Computed values

We ran PBEsol on HSE06 geometries on the (O_i–Hf_In) defect complex in InGaZnO4 (IGZO) (P2/m, No. 10) (Ga and Zn ordered in rows, charge 0, spin 1/2, on the In site with 6 O at a mean 2.19 Å, about Cs symmetry, nucleus: Hf with 7 O at 2.08 to 2.19 Å, part of the defect, 2.08 Å from the atom with the most spin) (remark: this charge is never the stable one; the isotropic part lacks core polarization) and found that its isotropic component of the ¹⁷⁷Hf hyperfine tensor is -21.6 MHz and its b(¹⁷⁷Hf) in A∥ = a + 2b is -0.66 MHz.
When SiH2OH* dissociation to SiH2* + OH* on Si-terminated MoSi2(112) (tetragonal phase) is calculated with RPBE//rev-vdW-DF2 (remark: not checked against measurements), the reaction energy E_rxn, non-interacting separate adsorbates is -0.48 eV.
We ran rev-vdW-DF2 on the reaction HI* + F* → HF* + I* on Ru(0001) precovered with 11.8 O per nm² (1.02 nm² cell) (remark: the barrier may be too low, as DFT didn't follow the whole path; DFT didn't follow the whole path) and found that its transition-state I–H bond length for the bond being broken is 1.76 angstrom, its TS H···F distance (bond formation) is 1.35 angstrom, its magnitude of the TS imaginary frequency with the slab atoms held fixed is 267 cm⁻¹, its Bader charge on the adsorbate in the transition state (net) is -0.39 e and its zero-point energy correction to the forward activation energy is -0.05 eV.
We ran HISS on a dangling bond on an N atom bonded to three Ga, near Si3N4/polar-GaN interfaces (0.9 Å into the GaN from interface 2, the N face, (000-1), of GaN against Si3N4, total charge 0, reaction: N-H + H′2 → N-H′ + HH′) (remark: one path at one site in one model; more than one step, with one saddle converged; not checked against measurements) and found that its forward energy barrier is 2.31 eV and its reverse activation energy is 1.64 eV.
We ran HSE06 on r2SCAN geometries on the prism-plane stacking fault with (11-20) fault plane in SiC (silicon carbide) (P63mc, No. 186) (with a shift of 1/2[1-101]) (remark: not checked against measurements) and found that its fault energy per unit area is 1405 mJ/m².
When the gas-phase dissociation GeMe3(NEt2) → GeMe3 + NEt2 is calculated with r2SCAN-D4//ωB97X-D3(BJ) (remark: not checked against measurements), the ΔE_diss(0 K) is 2.87 eV.
When the reaction [C5H7O2]* + Hf(NMe2)4 → NMe2* + [C5H7O2]Hf(NMe2)3* (Hf(NMe2)4 = tetrakis(dimethylamido)hafnium) at a full inhibitor layer of acetylacetone (enol) (bound by Hacac + OH* → C5H7O2* + H2O; 3.1 per nm²), less one molecule per cell, on amorphous Ta2O5 with 4.7 OH per nm² (1.27 nm² cell) is calculated with optB88-vdW//r2SCAN+rVV10 (remark: not checked against measurements; from a constrained structure, not a true saddle; one patch of a glass that a learned potential made; the slab has a lower form), the transition-state level, with the zero of energy at the separated reactants is -1.15 eV.
We ran r2SCAN+rVV10 on the antipolar Pbca phase of ZrO2 with 6.25% of the cations replaced by Y, another 3.12% by Ce and 1.56% of the O atoms removed for charge compensation (stress-free, one quasi-random Zr29Y2CeO63 cell) and found that its volume per cation is 34.32 Å³.